{"compound": "glassy Sn0.78In0.17Si0.05Ox", "method": "r2SCAN+rVV10", "remark": "a learned potential made the glass", "harmonic phonon specific heat at 100 K [J/g·K]": 0.157, "harmonic phonon specific heat at 150 K [J/g·K]": 0.235, "harmonic phonon specific heat at 200 K [J/g·K]": 0.297, "harmonic phonon specific heat at 250 K [J/g·K]": 0.343, "harmonic phonon specific heat at room temperature [J/g·K]": 0.377, "harmonic phonon specific heat at 400 K [J/g·K]": 0.422}
{"compound": "glassy Ta0.52Ba0.19Ti0.17W0.12O2.19", "method": "r2SCAN+rVV10", "remark": "a learned potential made the glass", "harmonic phonon specific heat at 100 K [J/g·K]": 0.148, "harmonic phonon specific heat at 150 K [J/g·K]": 0.209, "harmonic phonon specific heat at 200 K [J/g·K]": 0.257, "harmonic phonon specific heat at 250 K [J/g·K]": 0.293, "harmonic phonon specific heat at room temperature [J/g·K]": 0.320, "harmonic phonon specific heat at 400 K [J/g·K]": 0.357}
{"compound": "glassy hafnium silicon zirconium oxynitride (Hf0.47Si0.31Zr0.22O1.15N0.567)", "method": "r2SCAN+rVV10", "remark": "a learned potential made the glass", "harmonic phonon specific heat at 500 K [J/g·K]": 0.418, "harmonic phonon specific heat at 600 K [J/g·K]": 0.436}
{"compound": "a-Fe0.75B0.15Hf0.1", "method": "r²SCAN", "remark": "a learned potential made the glass", "harmonic phonon specific heat at 500 K [J/g·K]": 0.383, "harmonic phonon specific heat at 600 K [J/g·K]": 0.388}
{"compound": "glassy Si0.41B0.23Ca0.19Al0.17O1.61", "method": "r2SCAN+rVV10", "remark": "a learned potential made the glass", "harmonic phonon specific heat at 500 K [J/g·K]": 0.992, "harmonic phonon specific heat at 600 K [J/g·K]": 1.05}
{"compound": "glassy Ta0.63Si0.24La0.13O2.25", "method": "r2SCAN+rVV10", "remark": "a learned potential made the glass", "harmonic phonon specific heat at 100 K [J/g·K]": 0.143, "harmonic phonon specific heat at 150 K [J/g·K]": 0.209, "harmonic phonon specific heat at 200 K [J/g·K]": 0.260, "harmonic phonon specific heat at 250 K [J/g·K]": 0.300, "harmonic phonon specific heat at room temperature [J/g·K]": 0.330, "harmonic phonon specific heat at 400 K [J/g·K]": 0.373}
{"compound": "glassy Te0.44Se0.32Ge0.24", "method": "r2SCAN+rVV10", "remark": "a learned potential made the glass", "harmonic phonon specific heat at 100 K [J/g·K]": 0.188, "harmonic phonon specific heat at 150 K [J/g·K]": 0.217, "harmonic phonon specific heat at 200 K [J/g·K]": 0.231, "harmonic phonon specific heat at 250 K [J/g·K]": 0.238, "harmonic phonon specific heat at room temperature [J/g·K]": 0.242, "harmonic phonon specific heat at 400 K [J/g·K]": 0.246}
{"compound": "a-Ta0.39Ti0.29B0.24Nb0.08", "method": "r²SCAN", "remark": "a learned potential made the glass", "harmonic phonon specific heat at 100 K [J/g·K]": 0.134, "harmonic phonon specific heat at 150 K [J/g·K]": 0.175, "harmonic phonon specific heat at 200 K [J/g·K]": 0.201, "harmonic phonon specific heat at 250 K [J/g·K]": 0.217, "harmonic phonon specific heat at room temperature [J/g·K]": 0.228, "harmonic phonon specific heat at 400 K [J/g·K]": 0.242}
{"compound": "amorphous Al57Si43 oxide", "method": "r2SCAN+rVV10", "remark": "a learned potential made the glass", "harmonic phonon specific heat at 100 K [J/g·K]": 0.248, "harmonic phonon specific heat at 150 K [J/g·K]": 0.411, "harmonic phonon specific heat at 200 K [J/g·K]": 0.551, "harmonic phonon specific heat at 250 K [J/g·K]": 0.668, "harmonic phonon specific heat at room temperature [J/g·K]": 0.764, "harmonic phonon specific heat at 400 K [J/g·K]": 0.903}
{"compound": "glassy SiNH (atomic ratio Si:N:H = 77:11:12, mass density 2.346 g cm⁻³)", "method": "r2SCAN+rVV10", "remark": "a learned potential made the glass", "harmonic phonon specific heat at 100 K [J/g·K]": 0.285, "harmonic phonon specific heat at 150 K [J/g·K]": 0.454, "harmonic phonon specific heat at 200 K [J/g·K]": 0.587, "harmonic phonon specific heat at 250 K [J/g·K]": 0.686, "harmonic phonon specific heat at room temperature [J/g·K]": 0.758, "harmonic phonon specific heat at 400 K [J/g·K]": 0.853}
{"compound": "amorphous Fe69Zr13Ni11B7", "method": "r²SCAN", "remark": "a learned potential made the glass", "harmonic phonon specific heat at 100 K [J/g·K]": 0.233, "harmonic phonon specific heat at 150 K [J/g·K]": 0.313, "harmonic phonon specific heat at 200 K [J/g·K]": 0.354, "harmonic phonon specific heat at 250 K [J/g·K]": 0.377, "harmonic phonon specific heat at room temperature [J/g·K]": 0.392, "harmonic phonon specific heat at 400 K [J/g·K]": 0.407}
{"compound": "amorphous W76Al24", "method": "r²SCAN", "remark": "a learned potential made the glass; some cells are partly ordered", "harmonic phonon specific heat at 500 K [J/g·K]": 0.166, "harmonic phonon specific heat at 600 K [J/g·K]": 0.167}